{"formula": "Pd7Cu3", "sg": "C2/m", "xc": "DFT (r2SCAN)", "avg. Im ε_inter for λ from 800 to 2500 nm": 46}